Task: estimate the r²SCAN+U fit to orders result for Fe3CrO6 in Cmc21 (transition: Curie).
Answer: Weiss constant from a fit to ordered spin states -1078 K

Task: estimate the DFT-PBEsol result for Li4Ba5Cd2S9 in R3m.
Answer: calculated band-gap energy 1.59 eV

Q: What does r²SCAN+rVV10 give for AgCs3Te2 in R-3m?
A: The ρ is 4.34 g/cm³, the energy above the lowest-energy combination of other phases is 35 meV/atom and the E_coh is 2.73 eV atom⁻¹.

Q: What does r²SCAN+U give for FeCd6O8 in I4/mmm?
A: The formation energy from the elements is -1.30 eV atom⁻¹.

Task: estimate the hybrid DFT (HSE06) result for OsGaSr2O6 in P4/mmm.
Answer: calculated Eg (direct) 2.58 eV and ρ 7.36 g/cm³

Q: What does DFT-PBE give for Ti5B4S3 in P-6m2?
A: The ρ is 4.55 g/cm³, the energy above the lowest-energy combination of other phases is 25 meV/atom, the E_coh is 6.30 eV atom⁻¹ and the electronic density of states at the Fermi level N(EF) is 0.21 per eV per atom.

Task: estimate the DFT (r2SCAN) result for Ni2CuCl7 in P-3.
Answer: atomic volume 23.0 Å3/atom

Q: What does PBE0 give for HfRaF6 in P3m1?
A: The calculated band-gap energy is 9.91 eV.

Task: estimate the r²SCAN+rVV10 result for BiBaF6 in C2.
Answer: total magnetic moment per atom 0.00 μ_B/atom

Task: estimate the G₀W₀@HSE06 result for Rb2PbO3 in Cmc21 (start: HSE06).
Answer: minimum direct G0W0 band gap (HSE06 starting point) 3.73 eV and Eg^dir − Eg (HSE06+G0W0) 0.01 eV

Task: estimate the DFT-PBE result for Gd2NaF7 in P21.
Answer: total magnetic moment per atom 0.00 μ_B/atom

Task: estimate the HSEsol result for Sr2AsI in R-3m.
Answer: atomic volume 35.0 Å3/atom